Computed values

HfO4Zr (Pc, No. 7), C(O)–Ti(Hf) pair, polar orthorhombic phase, Hf and Zr in alternate (001) planes, charge +1, spin 1/2, on the O site with 2 Hf and 1 Zr at a mean 2.11 Å, about C1 symmetry, nucleus: Ti with 6 O at 1.96 to 2.33 Å and 1 C at 2.02 Å, part of the defect, 2.02 Å from the atom with the most spin by HSE06 (remark: transition-metal guests' couplings missed their lab check; this charge is never the stable one; the orbital term is left out, and may be large) -> ⁴⁷Ti anisotropic hyperfine coupling b (A∥ = a + 2b) 0.45 MHz
monoclinic O2Zr, Ti(Zr) center, charge -1, spin 1/2, about C1 symmetry, nucleus: Ti with 7 O at 2.03 to 2.34 Å, part of the defect and with the most spin by DD-PBE0 on HSE06 geometries (remark: transition-metal guests' couplings missed their lab check; the orbital term is left out, and may be large) -> ⁴⁷Ti anisotropic hyperfine coupling b (A∥ = a + 2b) 16.3 MHz
4H-CSi, Mg(Si)–Ti(Si) pair, 4H polytype, charge 0, spin 1, on the quasi-cubic site of Si and the quasi-cubic site of Si, about C1 symmetry, nucleus: Ti with 4 C at 1.91 to 2.03 Å, part of the defect, 4.98 Å from the atom with the most spin by DD-PBE0 on HSE06 geometries (remark: transition-metal guests' couplings missed their lab check; the ground state is unsure; the orbital term is left out, and may be large) -> ⁴⁷Ti anisotropic hyperfine coupling b (A∥ = a + 2b) 0.25 MHz
HfO2 (Pca21), Ti on Hf's site next to a vacancy of O, charge -1, spin 1/2, on the O site with 4 Hf at a mean 2.18 Å, about C1 symmetry, nucleus: Ti with 6 O at 1.99 to 2.56 Å, part of the defect and with the most spin by r2SCAN on HSE06 geometries (remark: transition-metal guests' couplings missed their lab check; the electron may be partly the host's own; the orbital term is left out, and may be large; in a test radical the isotropic part was over 25% off the all-electron value) -> ⁴⁷Ti anisotropic hyperfine coupling b (A∥ = a + 2b) 13.3 MHz
rutile (O2Ti), Mg(Ti)–V(O) pair, charge -1, spin 1/2, about C1 symmetry, nucleus: Ti with 6 O at 1.88 to 2.02 Å, 2.93 Å from the atom with the most spin by PBEsol on HSE06 geometries (remark: hardly checked against measurements for such a metal; the orbital term is left out, and may be large) -> ⁴⁷Ti anisotropic hyperfine coupling b (A∥ = a + 2b) -1.34 MHz